{"compound": "PbSnBi2", "space_group": "P3m1", "method": "DFT-HSE06", "calculated VBM–CBM gap [eV]": 0.00}